According to r²SCAN, the (100) surface of vanadium nitride V₈N in No. 136 (top layer V, then V and 2 V) has a displacement of surface vanadium atoms away from the middle of the slab of 0.04 Å.

At the r2SCAN+rVV10 level, a Ge₈Se₇S(001) slab in No. 2 (top layer 4 Ge, then Se₃S) shows a displacement of surface germanium atoms away from the middle of the slab of -0.04 Å.

According to r²SCAN, the (101) surface of calcium cobalt germanide CaCo₂Ge₂ in No. 139 (top layer Ge, then Co) has a displacement of surface germanium atoms away from the middle of the slab of 0.12 Å.

At the r²SCAN level, the (010) surface of terbium ruthenium germanide Tb₃Ru₂Ge₃ in No. 63 (top layer 2 Tb, then 2 Ge) shows a displacement of surface terbium atoms away from the middle of the slab of -0.20 Å.

At the r²SCAN level, the (110) surface of lithium copper silicide LiCu₂Si in No. 225 (top layer LiCu₂Si, then LiCu₂Si) shows a displacement of surface lithium atoms away from the middle of the slab of 0.39 Å, a displacement of surface silicon atoms away from the middle of the slab of 0.00 Å and a displacement of surface copper atoms away from the middle of the slab of -0.18 Å.

At the r²SCAN level, a BaSbO₂Cl(010) slab in No. 63 (top layer half a layer of Cl, then Ba) shows a displacement of surface chlorine atoms away from the middle of the slab of -0.32 Å.

At the r2SCAN+rVV10 level, a C₂₀H₂₄N₂O₁₄Rb₂(11̄1) slab in No. 2 (top layer H (out of HO₂), then half a layer of H, HO, HO, 2 O (out of HO₂) and H) shows a displacement of surface hydrogen atoms away from the middle of the slab of 0.20 Å.

According to r²SCAN, the (011̄2) surface of Ta₂CoAl₃ intermetallic in No. 166 (top layer half a layer of Al, then Ta) has a displacement of surface aluminum atoms away from the middle of the slab of 0.07 Å.

According to r²SCAN, the (0001) surface of barium iridium oxide BaIr₂O₆ in No. 162 (top layer half a layer of Ba, then 3 O) has a displacement of surface barium atoms away from the middle of the slab of -0.48 Å.

According to r²SCAN, the (110) surface of chromatite (calcium chromate(VI)) (top layer 2 O, then CaCr) has a displacement of surface oxygen atoms away from the middle of the slab of 0.04 Å.

At the r²SCAN level, a zinc tantalate(010) slab in No. 60 (top layer 2 O, then Ta) shows a displacement of surface oxygen atoms away from the middle of the slab of 0.08 Å.

According to r²SCAN, the (100) surface of GdCu₂Sn₂ intermetallic in No. 129 (top layer GdCu₂Sn₂, then GdCu₂Sn₂) has a displacement of surface gadolinium atoms away from the middle of the slab of -0.29 Å, a displacement of surface copper atoms away from the middle of the slab of -0.11 Å and a displacement of surface tin atoms away from the middle of the slab of 0.25 Å.

According to r²SCAN, the (100) surface of La5Au2 in C2/c (ending in La over Au) has a displacement of surface lanthanum atoms away from the middle of the slab of -0.18 Å.

At the r²SCAN level, the (0001) surface of sodium niobium sulfide NaNbS₂ in No. 194 (top layer half a layer of Na, then S) (remark: The ionisation energy lies outside the usual range, so it may be wrong) shows a displacement of surface sodium atoms away from the middle of the slab of -0.21 Å.

According to r²SCAN, the (010) surface of Fe5Ir in Cmmm (ending in 2 Fe over FeIr) has a displacement of surface iron atoms away from the middle of the slab of -0.05 Å.

At the r²SCAN level, the (100) surface of BaAu intermetallic in No. 62 (top layer Au, then Ba) shows a displacement of surface gold atoms away from the middle of the slab of -0.37 Å.